{"formula": "vacancy-compensated B-doped Pca2₁ HfO2, B on 6.25% of cation sites and vacancies on 1.56% of O sites", "case": "zero stress, single Hf30B2O63 SQS, homogeneous polarization switching via the tetragonal phase", "xc": "DFT (PBEsol)", "remark": "not checked against measurements; the tetragonal structure is distorted", "energy barrier for polarization reversal [meV per formula unit]": 78.0, "energy difference between the reversed and initial states at fixed dopant positions [meV per formula unit]": 15.4, "half the switched polarization along c [μC/cm²]": 48.5}
{"formula": "polar orthorhombic (Pca21) Hf0.5Zr0.5O2 with Ce on 6.25% of the cation sites", "case": "(111) film at -1% biaxial strain, one quasi-random Hf15Zr15Ce2O64 cell, uniform polarization reversal with oxygen crossing the cation planes, through Pbcm", "xc": "DFT (PBEsol)", "remark": "not checked against measurements", "energy barrier for polarization reversal [meV per formula unit]": 144.3, "energy difference between the reversed and initial states at fixed dopant positions [meV per formula unit]": 3.0, "half the switched polarization along c [μC/cm²]": 67.6}
{"formula": "vacancy-compensated Mg-doped Pca2₁ Hf0.5Zr0.5O2, Mg on 3.12% of cation sites and vacancies on 1.56% of O sites", "case": "(111)-oriented film at +2% epitaxial strain, biaxial, one Zr16Hf15MgO63 special quasirandom structure, uniform switching through the t-phase", "xc": "r²SCAN+rVV10", "remark": "not checked against measurements", "energy barrier for polarization reversal [meV per formula unit]": 33.7, "energy difference between the reversed and initial states at fixed dopant positions [meV per formula unit]": 5.7, "half the switched polarization along c [μC/cm²]": 44.0, "spontaneous polarization along the film normal [μC/cm²]": 25.0}
{"formula": "polar orthorhombic (Pca2_1) Hf0.5Zr0.5O2, Al on 6.25% of cation sites, compensating O vacancies on 1.56% of O sites, uncompensated O vacancies on 1.56% of O sites", "case": "stress-free boundary conditions, one quasirandom Hf15Zr15Al2O62 simulation cell, whole-cell polarization switching that swaps polar and spacer layers", "xc": "DFT (LDA)", "remark": "not checked against measurements", "energy barrier for polarization reversal [meV per formula unit]": 50.0, "energy difference between the reversed and initial states at fixed dopant positions [meV per formula unit]": 39.5, "half the switched polarization along c [μC/cm²]": 51.9}
{"formula": "Er-doped wurtzite GaN with Er on 50% of cation sites", "case": "zero external stress, single Ga24Er24N48 SQS cell, lowest-lying free (unconstrained) switching path found, 48-f.u. cell", "xc": "DFT (LDA)", "remark": "not checked against measurements; the saddle is unconfirmed", "energy barrier for polarization reversal [meV per formula unit]": 48.2}
{"formula": "Ce-doped polar orthorhombic ZrO2 (Pca2₁) with Ce on 6.25% of cation sites", "case": "(001) film biaxially strained by +1%, one Zr30Ce2O64 SQS, P reversal in 32 f.u., lowest path found, path unconstrained", "xc": "DFT (PBEsol)", "remark": "not checked against measurements", "energy barrier for polarization reversal [meV per formula unit]": 32.6}
{"formula": "wurtzite GaN with Zn on 4.17% of the cation sites and Si on 4.17% of the cation sites", "case": "stress-free, one quasi-random Ga44Zn2Si2N48 cell, uniform polarization reversal through the layered hexagonal structure", "xc": "HSE06 on r²SCAN+rVV10 geometries", "remark": "not checked against measurements", "energy barrier for polarization reversal [meV per formula unit]": 486.6}
{"formula": "Ca-V co-doped wurtzite AlN with 4.17% Ca and 2.08% V on the cation sites", "case": "zero external stress, single Al45Ca2VN48 SQS cell, lowest-lying free (unconstrained) switching path found, 48-f.u. cell", "xc": "DFT (LDA)", "remark": "not checked against measurements", "energy barrier for polarization reversal [meV per formula unit]": 87.6}
{"formula": "polar orthorhombic (Pca21) HfO2 with Lu on 3.12% of the cation sites and Ta on 3.12% of the cation sites", "case": "stress-free, one quasi-random Hf30LuTaO64 cell, uniform polarization reversal with the polar and spacer layers swapping roles", "xc": "DFT (PBEsol)", "remark": "not checked against measurements; another path to the same state is lower", "energy barrier for polarization reversal [meV per formula unit]": 84.7}
{"formula": "Y- and Ta-codoped o-Hf0.5Zr0.5O2 (Pca2₁), Y at 12.5% and Ta at 12.5% of the cation sublattice", "case": "zero external stress, single Hf12Zr12Y4Ta4O64 SQS cell, lowest-lying free (unconstrained) switching path found, 32-f.u. cell", "xc": "r²SCAN+rVV10", "remark": "not checked against measurements", "energy barrier for polarization reversal [meV per formula unit]": 29.6}
{"formula": "vacancy-compensated Y-doped Pca2₁ HfO2, Y on 12.5% of cation sites and vacancies on 3.12% of O sites", "case": "0 GPa, one Hf28Y4O62 quasirandom supercell, spatially uniform +P to −P switching, cross-plane oxygen motion through Pbcm", "xc": "DFT (r2SCAN)", "remark": "not checked against measurements", "energy barrier for polarization reversal [meV per formula unit]": 190.0, "energy difference between the reversed and initial states at fixed dopant positions [meV per formula unit]": 22.4, "half the switched polarization along c [μC/cm²]": 70.5}
{"formula": "Zn-Ti co-doped wurtzite AlN with 25% Zn and 25% Ti on the cation sites", "case": "zero external stress, single Al24Zn12Ti12N48 SQS cell, lowest-lying free (unconstrained) switching path found, 48-f.u. cell", "xc": "DFT (LDA)", "remark": "not checked against measurements; may be too low", "energy barrier for polarization reversal [meV per formula unit]": 74.4}
{"formula": "Sc-doped wurtzite GaN with Sc on 50% of cation sites", "case": "(0001) film biaxially strained by 0%, one Ga24Sc24N48 SQS, P reversal in 48 f.u., lowest path found, path unconstrained", "xc": "r²SCAN+rVV10", "remark": "not checked against measurements", "energy barrier for polarization reversal [meV per formula unit]": 64.7}
{"formula": "polar o-phase HfO2 with Zr replacing 25% of the cations plane by plane, in adjacent cation planes normal to its b axis", "case": "Hf24Zr8O64 cell, zero applied stress, homogeneous P reversal with polar → spacer and spacer → polar layer transformation", "xc": "DFT (r2SCAN)", "remark": "not checked against measurements; another path to the same state is lower", "energy barrier for polarization reversal [meV per formula unit]": 67.8}
{"formula": "Zn-Mo co-doped wurtzite AlN with 12.5% Zn and 4.17% Mo on the cation sites", "case": "zero external stress, single Al40Zn6Mo2N48 SQS cell, lowest-lying free (unconstrained) switching path found, 48-f.u. cell", "xc": "r²SCAN+rVV10", "remark": "not checked against measurements", "energy barrier for polarization reversal [meV per formula unit]": 86.4}
{"formula": "polar orthorhombic (Pca21) Hf0.5Zr0.5O2 with Ga on 6.25% of the cation sites and compensating vacancies on 1.56% of the O sites", "case": "(001) film at +1% biaxial strain, one quasi-random Hf15Zr15Ga2O63 cell, uniform polarization reversal with the polar and spacer layers swapping roles", "xc": "DFT (PBEsol)", "remark": "not checked against measurements", "energy barrier for polarization reversal [meV per formula unit]": 20.3, "energy difference between the reversed and initial states at fixed dopant positions [meV per formula unit]": 16.6, "half the switched polarization along c [μC/cm²]": 42.6}
{"formula": "Ga-doped wurtzite Al0.75Sc0.25N with Ga on 16.7% of cation sites", "case": "+1% biaxially strained (0001) film, disorder represented by a single Al28Sc12Ga8N48 SQS, concerted polarization flip through the flat-layered hexagonal structure", "xc": "DFT (r2SCAN)", "remark": "not checked against measurements", "energy barrier for polarization reversal [meV per formula unit]": 274.5, "energy difference between the reversed and initial states at fixed dopant positions [meV per formula unit]": 4.6}
{"formula": "germanium-doped Pca2_1 ZrO2 (6.25% of cation sites) with the dopants filling neighbouring cation planes perpendicular to the polar c axis successively", "case": "stress-free Zr30Ge2O64 supercell, uniform polarization switching through the Pbcm phase, oxygen passing through the cation planes", "xc": "DFT (r2SCAN)", "remark": "not checked against measurements", "energy barrier for polarization reversal [meV per formula unit]": 163.9, "energy difference between the reversed and initial states at fixed dopant positions [meV per formula unit]": 0.0, "half the switched polarization along c [μC/cm²]": 80.1}
{"formula": "La-doped wurtzite Al0.75Sc0.25N with La on 8.33% of cation sites", "case": "(0001) film biaxially strained by -2%, one Al32Sc12La4N48 SQS, P reversal in 48 f.u., lowest path found, path unconstrained", "xc": "DFT (LDA)", "remark": "not checked against measurements", "energy barrier for polarization reversal [meV per formula unit]": 60.7}
{"formula": "vacancy-compensated B-doped Pca2₁ HfO2, B on 12.5% of cation sites and vacancies on 3.12% of O sites", "case": "0 GPa, one Hf28B4O62 quasirandom supercell, spatially uniform +P to −P switching, cross-plane oxygen motion through Pbcm", "xc": "HSE06 on r²SCAN+rVV10 geometries", "remark": "not checked against measurements", "energy barrier for polarization reversal [meV per formula unit]": 257.0}
{"formula": "polar Pca2₁ orthorhombic ZrO2", "case": "stress-free, uniform polarization reversal with the polar and spacer layers swapping roles", "xc": "DFT (PBEsol)", "remark": "not checked against measurements; another path to the same state is lower", "energy barrier for polarization reversal [meV per formula unit]": 108.0}
{"formula": "Sc-doped wurtzite GaN with Sc on 8.33% of cation sites", "case": "(0001) film biaxially strained by -3%, one Ga44Sc4N48 SQS, P reversal in 48 f.u., lowest path found, path unconstrained", "xc": "DFT (r2SCAN)", "remark": "not checked against measurements", "energy barrier for polarization reversal [meV per formula unit]": 115.4}
{"formula": "Sc- and Nb-codoped o-HfO2 (Pca2₁), Sc at 12.5% and Nb at 12.5% of the cation sublattice", "case": "0 GPa, one Hf24Sc4Nb4O64 quasirandom supercell, spatially uniform +P to −P switching, cross-plane oxygen motion through Pbcm", "xc": "r²SCAN+rVV10", "remark": "not checked against measurements", "energy barrier for polarization reversal [meV per formula unit]": 147.6, "energy difference between the reversed and initial states at fixed dopant positions [meV per formula unit]": 1.3, "half the switched polarization along c [μC/cm²]": 67.6}
{"formula": "wurtzite GaN with Sc on 16.7% of the cation sites", "case": "(0001) film at -2% biaxial strain, one quasi-random Ga40Sc8N48 cell, lowest unconstrained path found for polarization reversal in 48 formula units", "xc": "HSE06 on r²SCAN+rVV10 geometries", "remark": "not checked against measurements", "energy barrier for polarization reversal [meV per formula unit]": 105.8}
{"formula": "polar orthorhombic (Pca21) ZrO2 with Sc on 3.12% of the cation sites and F on 1.56% of the anion sites", "case": "zero external stress, single Zr31ScO63F SQS cell, lowest-lying free (unconstrained) switching path found, 32-f.u. cell", "xc": "DFT (PBEsol)", "remark": "not checked against measurements; its saddle is one of uniform reversal", "energy barrier for polarization reversal [meV per formula unit]": 42.7}
{"formula": "polar orthorhombic (space group No. 29) ZrO2 co-substituted with La (3.12% of cation sites) and Ga (3.12% of cation sites) plus compensating O-site vacancies (1.56% of O sites)", "case": "zero external stress, single Zr30LaGaO63 SQS cell, lowest-lying free (unconstrained) switching path found, 32-f.u. cell", "xc": "r²SCAN+rVV10", "remark": "not checked against measurements", "energy barrier for polarization reversal [meV per formula unit]": 22.3}
{"formula": "polar orthorhombic (space group No. 29) Hf0.5Zr0.5O2 co-substituted with Gd (6.25% of cation sites) and Ti (3.12% of cation sites) plus compensating O-site vacancies (1.56% of O sites)", "case": "zero stress, single Zr15Hf14Gd2TiO63 SQS, homogeneous polarization switching via the tetragonal phase", "xc": "HSE06 on r²SCAN+rVV10 geometries", "remark": "not checked against measurements", "energy barrier for polarization reversal [meV per formula unit]": 32.1}
{"formula": "Ca-Si co-doped wurtzite AlN with 8.33% Ca and 8.33% Si on the cation sites", "case": "+2% biaxially strained (0001) film, disorder represented by a single Al40Ca4Si4N48 SQS, concerted polarization flip through the flat-layered hexagonal structure", "xc": "HSE06 on r²SCAN+rVV10 geometries", "remark": "not checked against measurements", "energy barrier for polarization reversal [meV per formula unit]": 318.7}
{"formula": "vacancy-compensated Al-doped Pca2₁ ZrO2, Al on 6.25% of cation sites and vacancies on 1.56% of O sites", "case": "(001) film biaxially strained by +2%, one Zr30Al2O63 SQS, P reversal in 32 f.u., lowest path found, path unconstrained", "xc": "r²SCAN+rVV10", "remark": "not checked against measurements; the polar phase is strongly distorted", "energy barrier for polarization reversal [meV per formula unit]": 56.1}
{"formula": "wurtzite Al0.67Sc0.33N carrying Mg on the cation sublattice at 8.33% site occupancy and O on the anion sublattice at 8.33% site occupancy", "case": "zero pressure, single Al28Sc16Mg4N44O4 SQS realization, uniform (no nucleation or domain walls) switching through the layered hexagonal structure", "xc": "DFT (r2SCAN)", "remark": "not checked against measurements", "energy barrier for polarization reversal [meV per formula unit]": 83.2, "energy difference between the reversed and initial states at fixed dopant positions [meV per formula unit]": 15.7}
{"formula": "wurtzite Al0.67Sc0.33N with B on 16.7% of the cation sites", "case": "(0001) film at 0% biaxial strain, one quasi-random Al24Sc16B8N48 cell, lowest unconstrained path found for polarization reversal in 48 formula units", "xc": "r²SCAN+rVV10", "remark": "not checked against measurements", "energy barrier for polarization reversal [meV per formula unit]": 65.3}
{"formula": "Zn-Hf co-doped wurtzite AlN with 25% Zn and 25% Hf on the cation sites", "case": "zero external stress, single Al24Zn12Hf12N48 SQS cell, lowest-lying free (unconstrained) switching path found, 48-f.u. cell", "xc": "DFT (LDA)", "remark": "not checked against measurements", "energy barrier for polarization reversal [meV per formula unit]": 63.7}